With RPBE//r2SCAN+rVV10, we obtain for the etch step *AlF + HF(g) → *AlF-F + H (on 1 N) (HF splitting its H-F bond) on AlN(0001), with three F for every four top Al atoms (at a site with one N that starts bonded to Al at 1.91, Al at 1.91, Al at 1.91 and Al at 1.91 Å, 1.00 nm² cell) (remark: not checked against measurements; a higher saddle may lie on the way; the polar slab has an unscreened field; the saddle covers only a later part of the step; the saddle covers only part of the step) an activation energy of the reverse reaction of 0.78 eV.

Calculations on a rhenium atom occupying a silicon lattice site in α-quartz SiO₂ (total magnetic moment 4 μB for q = -1 and 3 μB for q = -2, metastable configuration at q = -2) with DD-r2SCAN + one-dimensional multiphonon theory with HSE06 coupling (remark: the spin is unsure; one vibration describes it poorly; the repulsion is overstated; depends on where the coupling is taken; such values missed their lab check badly, and real capture can be far faster) yield a direct multiphonon electron capture cross-section at 300 K, charge state -1 of 2.4e-18 cm².

With transition-state theory on optB88-vdW//r2SCAN+rVV10, we obtain for (cyclopentadienyl)tris(dimethylamido)hafnium adsorbed on a full inhibitor layer of acetic acid (bound by AcOH → C2H3O2* + ½ H2; 6.7 per nm²), less one molecule per cell, on bare Cu(111) slab (in-plane cell area 1.48 nm², pressure of the gas 10 Pa) (remark: not checked against measurements; with estimated vibrations) a log10 θeq of the intact molecule at 250 °C, neglecting reactions of -7.8.

Calculations on the reaction CH2NCCH* + O* → CHCNCH* + OH* on Ru(10-11) with harmonic transition-state theory on rev-vdW-DF2 (remark: this method missed its lab check on barriers) yield a log10 of the forward reaction rate per site in s⁻¹ at unit coverages and 200 °C of -5.6, a log10 of the forward reaction rate per site in s⁻¹ at unit coverages and 300 °C of -2.2, a log10 of the forward reaction rate per site in s⁻¹ at unit coverages and 400 °C of 0.2 and a log10 of the reverse rate constant in s⁻¹ at 300 °C, per site at unit coverages of 3.0.

Calculations on the aqueous [Se(OH)₃]⁺ ion (trigonal-pyramidal coordination, total spin 0) with ωB97M-V/SMD//B3LYP-D4 with no outer waters yield a HOMO energy of -12.186 eV, a lowest unoccupied molecular orbital (LUMO) energy (state may be diffuse) of 0.141 eV, a Gibbs energy of solvation in a continuum solvent of -376.2 kJ mol⁻¹ and a μ about the COM of 5.84 D.

With r²SCAN, we obtain for an In atom (bonded to 6 O; 3.93 Å from the defect) at an O vacancy holding one H (charge -1; as H on metal; the missing O was bonded to 2 In and 1 Ga; nearest metals Ga at 1.8 Å, In at 2.2 Å, In at 2.4 Å, Ga at 3.4 Å and Zn at 3.5 Å) in amorphous InGaZnO_x (In/Ga/Zn molar ratio 3/1/2) (remark: not checked against measurements; a learned potential made the glass; it may ionize in a larger cell; metals trap two of the electrons, and in HSE06 such forms are almost never as stable as charge +1; without the cell's charged background, about 0.2 eV higher per unit of positive charge; with the core hole its sign may differ) an initial-state In 1s core-level shift (CLS) from the mean In binding energy in the defect-free film of -0.42 eV and an In 1s binding energy shift in the initial-state approximation, relative to the same atom without the defect of -0.05 eV.

Calculations on an O atom (bonded to 2 In and 1 Ga; 3.12 Å from the defect) at an O vacancy holding one H (charge +1; as H on metal; the missing O was bonded to 2 In and 1 Ga; nearest metals Ga at 1.8 Å, In at 2.3 Å, In at 2.7 Å, Zn at 3.2 Å and In at 3.5 Å) in a-InGaZnO₄ at a low density of 4.75 g/cm³ with HSE06 on r2SCAN geometries (remark: such values missed their lab check; a learned potential made the glass) yield a C_Q(¹⁷O) of 5.68 MHz.

Calculations on the etch step (*Ge)SiCl3 + Cl(g) → *Ge• + SiCl4(g) (Cl• breaking the last Si-Ge back bond, from the Si side; once the site has reacted with 2 Cl2; Ge in place of three of the site's Si neighbours) on Si(100)-(2×1) slab fully Cl-capped at the dimers, one Cl per dimer atom (lateral cell area of 1.18 nm²) with rev-vdW-DF2//r2SCAN+rVV10 (remark: not checked against measurements; includes the strain of a crowded layer; other bonds change too; without the halogen atom's spin-orbit coupling) yield an E_rxn, isolated reactants to isolated products of -4.19 eV and a reaction energy from the separated reactants to the adsorbed products, before desorption of -4.49 eV.

With ωB97M-V/C-PCM//B3LYP-D4, we obtain for H₂SO₄ attack on a Si(OH)₂F-OSiH₃ cluster representing SiO₂ with Si–O bond rupture in aqueous medium (microsolvated by 3 additional H2O, c(preassociated etchant) = 1 mol/L, associative path) (remark: this method missed its lab check) a Gibbs free energy of the product complex relative to the separated reactants at 25 °C of 40.6 kJ mol⁻¹.

Calculations on the reaction Ti-O + NH3 → Ti-NH2 + H-O of one molecule with one Ti-O bond in a-TiO₂ (bond with min. ETS among those tested) with r2SCAN on r2SCAN+rVV10 geometries (remark: barely checked against measurements; a learned potential made the glass; probably about 0.2 eV too low, to judge by coupled cluster on molecules; the search is unsure in glasses with a metal; the attacked bond doesn't fully break) yield an activation barrier ΔE‡ referenced to the molecule's most stable precursor state at the bond of 1.07 eV.

Calculations on adsorbed Ni(CO) on Ni–Si-terminated NiSi(010) (lattice constants ordered b < a < c) with rev-vdW-DF2 yield a shortest Ni–Si bond length between adsorbate and surface of 2.20 Å, a d_min(Ni_ads-Ni_surf) of 2.45 Å, a d(Ni–C) in the adsorbate of 1.76 Å and a d(C–O) in the adsorbate of 1.15 Å.

With r2SCAN+rVV10, we obtain for ZnO in the flat-layer P6_3/mmc-type hexagonal structure (planarity imposed), 25% of cation sites occupied by Mg (zero stress, one Zn₃₆Mg₁₂O₄₈ special quasirandom structure (SQS)) (remark: not checked against measurements) a unit-cell edge length a of 3.434 Å and a cell length c of 4.359 Å.

Calculations on dissociative attachment of a free electron to an isolated AsI molecule producing As and I⁻ with PBE0-D3(BJ)//ωB97X-D3(BJ) (remark: not checked against measurements) yield a thermochemical threshold at 0 K of -0.75 eV.

With LDA, we obtain for the perovskite modification of SrTiO₃ ((111) film clamped to the lattice of SrVO3, space group P-1, pseudocubic axes a ≤ b ≤ c, single domain at 0 K and fixed strain) (remark: the same calculation in r2SCAN+rVV10 missed its lab check; omits the quantum motion that keeps real SrTiO3 non-polar) a through-thickness large-signal dielectric constant κ for a ±1 MV/cm field swing of 176, an induced out-of-plane polarisation at a field of 1 MV/cm of 15.47 μC cm⁻² and a stored energy density at an out-of-plane field of 1 MV/cm of 6.89 J/cm³.

With LAK on r2SCAN geometries, we obtain for a Ga atom (bonded to 4 O; 3.59 Å from the defect) at interstitial H (charge +1; as a hydroxyl; nearest metals Ga at 2.3 Å, Zn at 2.4 Å, Ga at 3.3 Å, Zn at 3.3 Å and Zn at 3.4 Å) in amorphous InGaZnO_x (In/Ga/Zn molar ratio 1/3/2) (remark: such values missed their lab check; a learned potential made the glass) a ⁷¹Ga quadrupole coupling constant (C_Q) of -12.8 MHz.

Calculations on an O vacancy near the nitrided SiO₂/4H-SiC interface (polar faces) (in amorphous SiO₂, 3.9 Å from interface 1 (nitrided SiO₂ on Si-face 4H-SiC(0001)), site bonded to 2 Si) with HISS (remark: one site in one model; a metastable level in HSE06; not converged with the cell's size; the same calculation in HSE06 missed its lab check) yield an Et − Ev (+2/+1), 4H-SiC of 1.30 eV.

Calculations on a Hf atom (in Cl3Hf; bonded to 3 Cl, and to 2 O of the surface) of the adsorbed product of the step HfCl4 → HfCl3* + Cl* on pristine β-Ga₂O₃(010) (coverage = 0.73/nm2) with r2SCAN+rVV10 (remark: the surface is metastable, as it has a lower form; the product may have lower forms) yield a min. Hf-Cl bond distance of 2.31 Å, a maximum bond distance r_max(Hf–Cl) of 2.62 Å, a d_min(Hf_ads–O_surf) of 1.87 Å, a maximum Hf–O bond distance to the substrate of 2.02 Å and a vertical distance above the highest heavy atom of the adsorbate-free surface of 1.6 Å.

With r²SCAN, we obtain for an In atom (bonded to 5 O; 3.22 Å from the defect) at an O vacancy holding two H (charge 0; as two H on metals; the missing O was bonded to 4 In; nearest metals In at 2.3 Å, In at 2.6 Å, In at 2.6 Å, In at 2.8 Å and Zn at 3.0 Å) in amorphous In-Zn oxide (In:Zn = 1:2) (remark: such values missed their lab check, which had only other elements; a learned potential made the glass) a ¹¹⁵In NQCC (C_Q) of -284 MHz and an electric-field-gradient (EFG) asymmetry η of 0.69.

Calculations on the reaction MoCp(CO)2(NO)* → Mo(cyclo[CCHCHCHCH])(CO)2(NO)* + H* on Mo(111) with r2SCAN+rVV10//rev-vdW-DF2 (remark: this method puts whole depositions too far uphill) yield a ΔE_rxn (species adsorbed separately) of 0.39 eV.

With r2SCAN+rVV10//rev-vdW-DF2, we obtain for Ru–ring bond cleavage on Al-terminated RuAl(100) (Ru(cyclo[CH₂CHCHCHCHCH])(CO)₃* → Ru(CO)₃* + cyclo[CH₂CHCHCHCHCH]*) (remark: this method puts whole depositions too far uphill) a ΔE_rxn (species adsorbed separately) of -1.94 eV.

With GGA-PBEsol, we obtain for H-doped Σ3 (112)[11̄0] symmetric tilt grain boundary of fcc Rh (areal solute density 1/0.71 nm⁻²) (remark: the same calculation in r2SCAN missed its lab check) an E_seg,min (from a bulk Rh interstitial site, negative if bound) of -0.25 eV.

Calculations on GeF₃(OH)₂⁻ (aq) (trigonal-bipyramidal geometry, singlet state) with B3LYP-D4/C-PCM with no outer waters yield an O–H bond length for the most positively charged H of 0.971 Å, a ZPE correction of 89.1 kJ mol⁻¹ and a Ge coordination number of 5.

With r2SCAN-D4//ωB97X-D3(BJ), we obtain for Ge(SH)₂ → Ge(SH) + SH (gas phase) (remark: not checked against measurements) a BDE at 0 K of 3.25 eV.

Calculations on a phosphorus atom occupying a gallium lattice site in zinc blende GaSb (electrically neutral) with r²SCAN (remark: rough, as its electronic state depends on the k-points) yield a P displacement from the ideal lattice site of 0.03 Å.

With HSE, we obtain for C on Si's site in β-Si3N4 (space group P63/m) (charge -3, spin 1/2, about C1 symmetry, nucleus: Si with 4 N at 1.72 to 1.77 Å, 2.92 Å from the atom with the most spin) (remark: this charge is never the stable one; the isotropic part lacks core polarization) a Fermi-contact hyperfine coupling a for silicon-29 of -24.3 MHz and a silicon-29 dipolar hyperfine coupling constant (A∥ − A_iso)/2 of -2.36 MHz.

With PBEsol on HSE06 geometries, we obtain for a copper atom occupying a silicon lattice site in Si₂N₂O (space group No. 36) (charge -2, spin 1/2, about C1 symmetry, nucleus: N with 2 Si at 1.64 Å and 1 Cu at 2.02 Å, 2.02 Å from the atom with the most spin) a ¹⁴N Fermi contact hyperfine constant of 5.13 MHz, an axial part b of the ¹⁴N hyperfine interaction (A∥ = a_iso + 2b) of 2.00 MHz, an e²Qq/h (¹⁴N) of -1.26 MHz and a Voronoi spin population of the atom of 0.036 electrons.

With rev-vdW-DF2, we obtain for F2 adsorbed on bare Ir(111) (coverage 0.98 per nm², reacted: split into 2 × F (on Ir), 1 F-F bond opened) a shortest bond from adsorbate F to surface Ir of 1.94 Å.

With r²SCAN, we obtain for W (space group No. 229) (under [210] uniaxial tensile stress) a minimum acoustic wave modulus ρv_min² (12.5% strain in tension) of 17.1 GPa.

With r²SCAN, we obtain for an interstitial hydrogen atom in rutile GeO₂ (space group No. 136) (charge +1, Cs symmetry, local vibrational mode: the 2nd highest of 4, a bend or wag of H across its bond to O) a H→D isotope shift of the defect's harmonic vibrational frequency of -347.2 1/cm, a harmonic frequency ratio r = ω(H)/ω(D) for deuterium substitution of the defect's hydrogen of 1.376 and a ¹⁶O → ¹⁸O isotope shift of the harmonic frequency for an O atom 0.99 Å from the defect H atom of -1.5 1/cm.

With LAK ΔSCF on r2SCAN geometries, we obtain for an In atom (neighbours O at 2.10, 2.14, 2.22, 2.25, 2.29 and 2.30 Å; nearest metal In at 3.25 Å) in amorphous In₂O₃ (pristine, quenched model 3) (remark: not checked against measurements; a learned potential made the glass) an In 3d XPS binding energy shift vs. the mean over In atoms in the defect-free film of 0.24 eV.

With RPBE, we obtain for Co_6 cluster on the clean TiN(100) surface (before reaction with the surface) (remark: the same calculation in r2SCAN+rVV10 missed its lab check) an energy of the heaped or upright form less the flat-lying form of -1.02 eV.

Calculations on wurtzite-structure GaN containing 8.33 at.% zinc and 8.33 at.% zirconium relative to total cations (zero stress, one Ga₄₀Zn₄Zr₄N₄₈ special quasirandom structure (SQS)) with r2SCAN+rVV10 (remark: the same calculation in HSE06 missed its lab check) yield a calculated energy band gap (counting any defect levels) of 2.05 eV.